crystal & symmetry & system & functional & result \\
\hline
hcp cadmium & - & [0001]–[11-20] shear strain: +4.5% & DFT-PBE & DOS within ~0.2 eV of EF 0.306 states/eV per atom; mean carrier speed at the Fermi energy 12.11 10⁵ m/s; E(ε) − E(0) 0.514 meV per atom; shear stress τ 0.310 GPa \\
LaRh3B & Pm-3m & - & vdW-DF & DOS within ~0.2 eV of EF 0.819 states/eV per atom \\
TaTi2C3 & P-3m1 & - & DFT-PBEsol & DOS within ~0.2 eV of EF 0.256 states/eV per atom; direction-averaged ωp 5.232 eV; in-plane Drude plasma frequency 5.141 eV; intraband plasma frequency ωp (E ∥ c) 5.412 eV; orientationally averaged ρλ figure of merit 12.08 10⁻¹⁶ Ω m²; ρλ figure of merit for basal-plane transport 12.54 10⁻¹⁶ Ω m² \\
D022 titanium trialuminide & - & uniaxially strained by +1.6% along [001], zero transverse strain & DFT (LDA) & DOS within ~0.2 eV of EF 0.398 states/eV per atom; mean carrier speed at the Fermi energy 4.941 10⁵ m/s; E(ε) − E(0) 2.769 meV per atom; σ (uniaxial, tension positive) 3.789 GPa \\